| formula | space group | case | theory | remark | result |
|---|---|---|---|---|---|
| Pt4AuSn | No. 11 | aluminum-for-platinum substitution (next to 1 Au, 10 Pt and 1 Sn), substituted fraction x = 1/16 | MS0 | doubtful: it includes the strain energy of another functional's geometry | ΔE_sub -2.4 eV |
| Sr2CN2F2 | No. 164 | - | HISS | - | calculated E_gap 5.6 eV |